Calculated properties

Task: estimate the MS0 result for GeSiO$_4$ in Fdd2 (uniaxial [001] strain of -1.5%).
Answer: calculated minimum direct band gap 5.094 eV

Task: estimate the DFT (PBEsol) result for ZnGa2SeTe3 in C2 (remark: doubtful).
Answer: hole conductivity effective mass (directional harmonic mean) 0.207 m_0

Q: What does N12-SX give for thortveitite-type Co$_2$P$_2$O$_7$ (↑↑↓)?
A: The highest spin magnetic moment among all atomic sites is 2.728 Bohr magnetons.

Q: What does SOGGA give for stannite Cu$_2$CdGeSe$_4$ (uniaxial [110] strain of -1.2%)?
A: The E$_{strain}$ is 0.715 meV atom⁻¹ and the longitudinal stress in uniaxial tension (+) or compression (−) is -0.809 GPa.

Task: estimate the AK13 result for β-TeO2 in Pbca.
Answer: effective mass of electrons 0.70 m_0

Q: What does HSE06 hybrid DFT give for Sr$_2$Ca$_2$P$_2$Se in I4/mmm (pressurized to 1 GPa)?
A: The calculated energy band gap is 1.3 eV.

Q: What does PET-OMAD-S (machine-learned potential) give for IrRu$_6$ in R$\bar{3}$m?
A: The V/N is 13 Å3/atom.

Q: What does HSE06 hybrid DFT give for HfSiO$_4$ in F$\bar{4}$3m (uniaxial [110] strain of +1.2%)?
A: The calculated energy band gap is 6.3 eV.
Experiment gives unstrained HfSiO4 (amorphous) a band gap of 6.0 eV.

Task: estimate the HSE06 hybrid DFT result for Au$_2$HgSiSSe$_3$ in Cm (remark: doubtful: it relaxed to a cell whose proportions differ from the given one's by over 8%).
Answer: calculated energy band gap 1.6 eV

Q: What does SevenNet-0 (machine-learned potential) give for Zr$_3$IrCoNiAl$_3$ in P$\bar{6}$ (+1.2% equibiaxial strain in (0001))?
A: The V/N is 17 Å3/atom.

Task: estimate the r2SCAN+D3(BJ) result for HfSn3S8 in P3m1 (on the lattice of TiSn3S8).
Answer: average nearest-neighbour interatomic distance 2.546 Å and average distance from the Hf site to its 6 nearest neighbors 2.529 Å

Q: What does r2SCAN meta-GGA give for Hg5ZnS2Te4 in P3m1 (+2% uniaxial strain along [1-100])?
A: The E$_{strain}$ is 1.412 meV atom⁻¹ and the longitudinal stress in uniaxial tension (+) or compression (−) is 0.794 GPa.

Q: What does PET-MAD-S 1.6 (machine-learned potential) give for K$_5$HF$_4$ in R$\bar{3}$m (remark: without LO-TO splitting)?
A: The highest phonon wavenumber at q = 0 (without LO–TO splitting) is 810 cm⁻¹.

Task: estimate the PET-OMat-S (machine-learned potential) result for Cu$_2$HgZrS$_2$Te$_2$ in C2 (remark: without LO-TO splitting).
Answer: highest phonon wavenumber at q = 0 (without LO–TO splitting) 340 cm⁻¹

Task: estimate the TPSS result for post-perovskite MgSiO$_3$.
Answer: calculated energy band gap 5.3 eV
As measured, MgSiO3 (enstatite, Pbca) has a band gap of 8.8 eV (300 K, normal-incidence specular reflectance).

Q: What does SevenNet-l3i5 (machine-learned potential) give for CrRuP in Pnma (+1.6% equibiaxial strain in (001))?
A: The V/N is 13 Å3/atom.

Task: estimate the SCAN result for B2 IrAl in Pm-3m (+3% uniaxial strain along [110]).
Answer: mean Fermi speed 3.593 10⁵ m/s, E$_{strain}$ 12.63 meV atom⁻¹ and longitudinal stress in uniaxial tension (+) or compression (−) 10.80 GPa

Q: What does HSE06+D3(BJ) give for C8H6O4 in P-1 (at 4 GPa)?
A: The calculated minimum direct band gap is 3.581 eV.

Q: What does r2SCAN meta-GGA give for Pt$_5$CdSi in P4/mmm?
A: The calculated density is 16.69 g/cm^3, the average nearest-neighbour interatomic distance is 2.543 Å, the unit-cell parameter a is 3.943 Å, the cell length c is 7.140 Å and the average distance from the Cd site to its 12 nearest neighbors is 2.862 Å.

Q: What does r2SCAN meta-GGA give for NiRu$_6$Al in P4/mmm?
A: The C33 is 400.4 GPa, the C44 is 155.3 GPa, the Poisson's ratio (Voigt–Reuss–Hill average) is 0.311, the polycrystalline P-wave velocity is 6.416 km/s, the transverse acoustic velocity v$_T$ in polycrystalline form is 3.358 km/s and the Debye temperature from elastic wave velocities is 472.8 K.

Task: estimate the PET-OMat-S (machine-learned potential) result for Ru$_2$AgNiAl$_4$ in P4mm.
Answer: V/N 14 Å3/atom

Q: What does MS-PBEl give for Mn$_3$Fe$_3$PdNi in Cmcm?
A: The net magnetization is 2.1 μB/atom.

Q: What does DFT-LDA give for C$_{10}$H$_4$N$_2$S$_2$ in P$\bar{1}$ (-1% equibiaxial strain in (010))?
A: The calculated energy band gap is 1.9 eV.

Task: estimate the r2SCAN meta-GGA result for Lu9ZnGa2 in Cmmm.
Answer: electronic DOS in a window of about ±0.4 eV centered on the Fermi energy 0.921 states/eV per atom, polycrystalline shear modulus in the Voigt-Reuss-Hill approximation 38.87 GPa, Young's modulus (Voigt–Reuss–Hill average) 95.17 GPa, Poisson's ratio (Voigt–Reuss–Hill average) 0.224, polycrystalline P-wave velocity 3.346 km/s and transverse acoustic velocity v$_T$ in polycrystalline form 1.995 km/s